Calculated properties

Within PBE+D3(BJ), a 2D sheet of ordered MoSe0.5S1.5 (space group Cm, No. 8) (1L) is found to have an electron affinity of 4.03 eV.
Within r²SCAN, CaC2 (001) (space group I4/mmm, No. 139) (6.3 Å thick film) is found to have an electron affinity of 3.61 eV.